Computed values

- Hf(HBr)(NH$_2$)Br$_2$* formation from Hf(NH$_3$)Br$_3$* on Hf/N-terminated HfN(100): RPBE//rev-vdW-DF2 transition-state energy relative to the adsorbed reactant 1.63 eV
- metathesis reaction AlH$_2$Cl + BH$_3$ → AlH$_3$ + BH$_2$Cl in the gas phase: collision-limit rate theory on ωB97M-V//ωB97X-D3(BJ) (remark: not checked against measurements; no saddle was found, and the real rate may be far lower; the pair may be trapped as a complex) log10 of an upper limit on the rate constant (cm³ molecule⁻¹ s⁻¹) at 100 °C in the high-pressure limit -18.3, log10 of an upper limit on the rate constant (cm³ molecule⁻¹ s⁻¹) at 200 °C in the high-pressure limit -16.3, log10 of an upper limit on the rate constant (cm³ molecule⁻¹ s⁻¹) at 300 °C in the high-pressure limit -15.1, log10 of an upper limit on the rate constant (cm³ molecule⁻¹ s⁻¹) at 400 °C in the high-pressure limit -14.2
- the aqueous cleavage of the Ta-O bond of TaO(OH)2-OTaO(OH)2 (a cluster model of Ta2O5) by HF2⁻, 2 further explicit waters, etchant at 1 mol/L, an alternative to the lowest path found, a path on which the metal first binds the new group: PBE0-D3(BJ)/SMD//B3LYP-D4 (remark: this method missed its lab check; the vibrations don't confirm a saddle; the metal has fewer neighbors than in many solids, so may react far more easily than its film; the metal may hold too few waters; ωB97M-V's barriers on metals are below measured ones; forms with a further bridge, which can be much lower, were left out) Gibbs free energy of activation ΔG‡ at 25 °C for the greatest climb from the reactants or any previously reached minimum 65.7 kJ/mol
- dissociation of adsorbed (CH$_3$)$_3$CNH$_2$ into adsorbed CH$_3$C(CH$_2$)(CH$_3$)NH$_2$ and H on Br-precovered Mo(110) (5.3 Br atoms per nm²), in-plane cell area 1.12 nm²: optB88-vdW//rev-vdW-DF2 (remark: the same calculation in rev-vdW-DF2 missed its lab check on clean surfaces' barriers; the layer rearranges into a higher form than its reference, and a lower one may exist) transition-state energy relative to the adsorbed reactant 0.94 eV, change in transition-state energy from the clean surface, with both energies relative to the gas 0.55 eV
- Ga on Si's site near the interface of SiO2 on the polar faces of Al0.25Ga0.75N, 5.8 Å into the amorphous SiO2 from interface 2, the N face, (000-1), of Al0.25Ga0.75N against SiO2, at a site bonded to 4 O: HSE06 hybrid DFT (remark: one site in one model; a metastable level; this method missed its lab check) optical (vertical) defect level for charge 0 → -1, referenced to the valence band edge of Al$_{0.25}$Ga$_{0.75}$N 2.35 eV, reorganization energy in the final charge state, q = 0 → -1 1.64 eV, configuration-coordinate difference ΔQ between the 0 and -1 charge states 3.2 amu^½ Å
- IrO$_2$ (P4$_2$/mnm), manganese substituting for oxygen (MnO), chemical potentials bounded by the elemental phases or spontaneous vacancy formation, competing compounds not considered: optB86b-vdW on r²SCAN geometries (remark: not checked against measurements) dissolution energy of Mn from bulk Mn (Ir-rich) 2.87 eV, dissolution energy of Mn from bulk Mn (O-rich) 4.29 eV
- α-cristobalite SiO2(101) with 4.9 single silanols per nm², reaction O-SiH2(NHtBu)* + O3 → O-SiH(NHtBu)(OOOH)* (oxidant's insertion; following O-H* + SiH2(NHtBu)2 → O-SiH2(NHtBu)* + tBuNH2; the grafted Si is bonded to one O of the surface), 1.63 nm² cell: r²SCAN+rVV10 d(Si–O) at the TS (bond formed) 3.69 Å, d(H–O) at the TS (bond formed) 1.52 Å, transition-state interatomic distance of the Si–H bond broken in the reaction 1.57 Å, minimum possible magnitude of the imaginary frequency at the saddle point 133 cm^-1
- 4H-SiC (P63mc), vanadium (V, which isn't a vacancy) on Si's site next to a vacancy of C, 4H polytype, charge +2, spin 1/2, on the hexagonal site of C and the quasi-cubic site of Si, about Cs symmetry, nucleus: C with 3 Si at 1.89 to 1.90 Å and 1 V at 2.06 Å, 2.06 Å from the atom with the most spin: HSE06 hybrid DFT ¹³C Fermi contact term a -24.3 MHz, dipolar ¹³C hyperfine coupling constant T (A∥ = a$_{iso}$ + 2T) 1.57 MHz, spin-up minus spin-down electron count in the atom's Voronoi cell -0.015 electrons, N$_s$↑ − N$_s$↓ in the atom's PAW sphere -0.004 electrons, PAW-sphere p spin population of the atom -0.019 electrons
- SiH$_3$(NiPr$_2$) adsorbate on a hydroxylated In$_2$O$_3$(111) surface (bixbyite structure) with a bridging OH coverage of 3.4 per nm², coverage 0.56 per nm², reacted: split into SiH2 (on O) and C6H15N (unbound), 1 Si-H and 1 Si-N bonds opened and 1 N-H bond formed: RPBE-D3//r²SCAN+rVV10 (remark: not checked against measurements; electrons probably enter the slab's conduction band, so it's sensitive to the cell and method; other products may be lower) E$_{ads}$ for reactive adsorption from the gas phase (negative if exothermic) -2.27 eV
- the aqueous half-reaction [WO2F3(OH)]²⁻ + H⁺ + e⁻ ⇌ [WOF3(OH)2]²⁻: PBE0-D3(BJ)/SMD//B3LYP-D4 with 12 explicit outer waters (remark: the method's mean absolute error on like measurements is 0.19 V) standard reduction potential vs. SHE -0.73 V
- gaseous Sc(Me-amd)CpCl, Me-amd: N,N'-dimethylacetamidinate: ωB97X-D3(BJ) dipole moment μ 5.25 D
- a-Ga$_2$O$_3$, O atom (bonded to 3 Ga; 3.17 Å from the defect) at an O vacancy holding one H (charge -1; as H on metal; the missing O was bonded to 3 Ga; nearest metals Ga at 1.5 Å, Ga at 1.8 Å, Ga at 2.2 Å, Ga at 3.3 Å and Ga at 3.4 Å): LAK on r²SCAN geometries (remark: such values missed their lab check; a learned potential made the glass; metals trap two of the electrons) ¹⁷O QCC (C_Q) 5.47 MHz
- diffusion of the pair of substitutional Ta and a vacancy on Si sites along the (112)[1-10] symmetric tilt grain boundary in C11b WSi2: RPBE (remark: not checked against measurements; may depend on the cell's width) ΔE$_m$ ([1$\bar{1}$0]) 3.07 eV, migration barrier along the easiest direction, referenced to bulk 1.75 eV, migration barrier in the easiest direction minus the bulk's, plus the segregation energy -0.81 eV
- monoclinic ZrO$_2$ (P2$_1$/c), calcium-vacancy pair (CaZr–VO), charge -2, on the O site with 3 Zr at 2.05 to 2.16 Å, atom: O with 2 Zr at 1.96 to 2.07 Å and 1 Ca at 2.20 Å, 2.2 Å from the defect: HSE06 ΔSCF on r²SCAN geometries (remark: such values missed their lab check) O 1s BE shift referenced to the same crystallographic site in the pristine host -0.82 eV, O 1s BE shift referenced to the mean over O sites in the pristine host -1.07 eV
- alpha-Al2O3 (R-3c), Ta on Al's site, net spin 0 μB at charge +2 and 1 μB at charge +1: DD-r²SCAN configuration-coordinate difference ΔQ between the q = +2 and q = +1 equilibrium geometries 1.21 amu^½ Å, maximum displacement of any atom between the q = +2 and q = +1 geometries 0.11 Å
- Mg-doped tetragonal (P42/nmc) ZrO$_2$ with Mg on 6.25% of cation sites and compensating vacancies on 3.12% of O sites, epitaxially strained to the (001) plane of the polar phase at -2% biaxial strain, in its own lowest-energy orientation, single Zr$_{30}$Mg$_2$O$_{62}$ SQS: r²SCAN+rVV10 (remark: this method missed its lab check) ΔE relative to the m-phase film -1.1 meV per formula unit
- WS2, recoiling W atom, 2H polytype, bonded to 6 S, 150-atom cell at 0 K, at r2SCAN+rVV10's lattice, kicked along [1 -0.71 -0.29 -0.73], 24° from pointing at a bonded neighbour, on a line that passes 1.0 Å from the S atom 2.2 Å ahead, one trajectory after a recoil of 18.8 eV: r²SCAN molecular dynamics final number of sulfur vacancies (V_S) 0.00, final number of tungsten vacancies (V_W) 1, residual misplaced atom count (interstitial, shifted or anti-site) 2, N$_{repl}$ (same-species replacements) 0.00, final PKA distance d$_{final}$ from its starting site 3.0 Å
- monolayer of PbS isostructural with SnS, structure relaxed starting from a polar configuration: DFT-LDA (remark: not checked against measurements; it has no polar well) length of the armchair lattice vector 4.125 Å, in-plane lattice constant along zigzag 4.124 Å, thickness between the outermost atomic planes 2.82 Å, off-centre shift of the cations in the armchair direction 0.000 Å
- Mo_Ir at the Σ5 (310)[001] STGB of CsCl-type IrAl, 1 solute atom per 0.85 nm²: r2SCAN meta-GGA (remark: not checked against measurements) Δ(2γ_int) per solute atom in the Rice-Wang model, solute in the as-cleaved position (negative = embrittling) 1.10 eV, W$_{sep}$(segregated) − W$_{sep}$(clean), as-cleaved solute position 0.21 J m-2, energy to transfer the solute from a substitutional site in bulk IrAl to the free-surface site where cleavage leaves it 1.07 eV
- product complex of the gas-phase protolysis Mo((CH3)3CN)2(N(CH3)2)2 + CH3CH(CH3)OH → Mo(CH3CH(CH3)O)((CH3)3CN)2(N(CH3)2) + HN(CH3)2, calculated as a singlet: r²SCAN-D4//ωB97X-D3(BJ) (remark: not checked against measurements) H − H(separated reactants) at 298 K -68.7 kJ/mol
- β-Si$_3$N$_4$(0001) slab with 6.0 NH$_2$ and 6.0 NH surface sites per nm², reaction N-H* + SiH3(NEt2) → N-SiH3* + HNEt2 (first ligand exchange), in-plane supercell area of 1.50 nm²: r²SCAN+rVV10 TS bond length of the new H-N bond 1.25 Å, TS bond length of the new Si-N bond 2.03 Å, saddle-point distance R(N···H) of the bond broken in the reaction 1.35 Å, saddle-point distance R(Si···N) of the bond broken in the reaction 1.91 Å, lower limit on ν$_i$ of the TS imaginary mode 1224 cm^-1
- CO_Se in free-standing monolayer 1T-PtSe$_2$: HSE06 hybrid DFT (remark: an unsure charge correction; such values missed their lab check) charge-state transition level (2+/+) referenced to the VBM -0.36 eV, charge-state transition level (2+/+) under the CBM 2.34 eV, Fermi-level position of the +2/+1 charge-state transition, with the vacuum level as zero -6.49 eV
- reactant complex of the gas-phase reaction HfCp2Cl2 + Si(NH2)4 → Hf(NHSi(NH2)3)Cp2Cl + HCl, singlet; second reactant: a molecular model of an amino group; surface modeled: silicon nitride: PW6B95-D3(BJ)//ωB97X-D3(BJ) (remark: not checked against measurements) H − H(separated reactants) at 298 K -35.5 kJ/mol
- Ru (P6$_3$/mmc), substitutional-interstitial Ti-O pair (Ti on the Ru site), supercell of 96 sites, d$_{pair}$ = 1.83 Å, no host neighbors in common, CN(O–Ru) = 3: r2SCAN meta-GGA nearest O–Ru separation 1.91 Å
- BN (F-43m), C on B's site next to C on B's site, charge -1, spin 1/2, about C1 symmetry, nucleus: B with 4 N at 1.55 to 1.59 Å, 2.61 Å from the atom with the most spin: DD-PBE0 on HSE06 geometries (remark: this charge is never the stable one) a$_{iso}$(¹¹B) 26.2 MHz, dipolar hyperfine coupling T of ¹¹B (A∥ = a$_{iso}$ + 2T) 2.69 MHz, C$_Q$(¹¹B) 0.59 MHz, spin-up minus spin-down electron count in the atom's Voronoi cell 0.022 electrons
- fluorinated bixbyite Y$_2$O$_3$(111) at a bridging F coverage of 3.1 nm⁻², surface O atom (bonded to 3 Y, and to Mo of the adsorbate; 0.2 Å below the adsorbate-free surface's top heavy atom) beside reacted MoO2Cl2 (split into ClMoO2 (on O and Y) and Cl (on Y)), surface coverage 0.52 nm⁻²: r²SCAN+rVV10 (remark: other products may be lower) minimum O–Y bond length 2.40 Å, largest bond length d(O–Y) 2.78 Å, d(O–Mo_ads) 1.82 Å
- 2H-MoTe$_2$ (space group P63/mmc) with Br replacing 2.08% of the Te atoms (5.4×10²⁰ cm⁻³), layered bulk, q = 0 dopants in a periodic supercell, cell fixed at the host r2SCAN+rVV10 lattice, dopant site m, spin-orbit coupling not included: TASK on r²SCAN+rVV10 geometries (remark: not checked against measurements; another form is close in energy, and other methods may prefer it) doping-induced energy shift of the lowest VBM sublevel, minority spin -0.029 eV, host VBM character of the lowest VBM-derived minority-spin level 65 %, energy of the second-lowest minority-spin VBM-derived level relative to the undoped VBM 0.043 eV, spectral weight of the second-lowest-energy component of the split valence band maximum in the minority-spin channel 30 %
- a-InGaZnO (In:Ga:Zn = 1:1:2), metal with a share of the trapped electrons at an O vacancy (charge 0): HSE06 ΔSCF on r²SCAN geometries (remark: not checked against measurements; a learned potential made the glass; some sites may ionize in a larger cell; some sites include a lasting rearrangement of the glass) site-averaged Zn 2p CLS (10 Zn sites, site BE minus mean Zn BE in the defect-free film) -0.19 eV, Zn 2p BE shift vs. the defect-free film's Zn mean (lowest of 10 Zn sites) -0.63 eV, Zn 2p chemical shift with respect to the average Zn 2p binding energy in the defect-free film, highest of 10 sites where that atom is zinc 0.23 eV, 1σ width of the Zn 2p core-level shift (CLS) distribution for the 10 sites where that species is Zn 0.29 eV
- Mg/Mo co-doped tetragonal ZrO$_2$ (P42/nmc) with 6.25% Mg and 6.25% Mo on the cation sites, zero pressure, one Zr$_{28}$Mg$_2$Mo$_2$O$_{64}$ SQS: r²SCAN+rVV10 (remark: the tetragonal cell is distorted, and is tetragonal only on average) effective coordination of Mg atoms 5.4, mean interatomic distance from Mg to its bonded neighbors 2.120 Å, effective coordination of Zr atoms 6.6, mean interatomic distance from Zr to its bonded neighbors 2.147 Å, effective coordination of Mo atoms 4.1, mean interatomic distance from Mo to its bonded neighbors 1.813 Å
- O diffusion along the coincidence interface between Ir (111) and the Ta-terminated (0001) face of WC-type TaN, surface cell ratio 16:13, misorientation 13.9°, ε1 = 2.7% and ε2 = 2.7% in TaN: RPBE (remark: the same calculation in r2SCAN missed its lab check; an idealized interface) segregation energy relative to the most stable site in bulk Ir (negative = favourable) -4.26 eV
- wurtzite AlN (P63mc), B on Al's site next to B on Al's site, charge -1, spin 1/2, about C1 symmetry, nucleus: Al with 4 N at 1.88 to 1.93 Å, 2.47 Å from the atom with the most spin: DD-PBE0 on HSE06 geometries (remark: this charge is never the stable one; the isotropic part lacks core polarization) isotropic component of the aluminum-27 hyperfine interaction -10.1 MHz, b(²⁷Al) = (A$_∥$ − A$_{iso}$)/2 5.87 MHz
- protonolysis reaction BBr$_2$Cl(g) + HCl(g) → BBrCl$_2$(g) + HBr(g): CCSD(T)//ωB97X-D3(BJ) ΔH$_{rxn}$ at 298 K -8.6 kJ/mol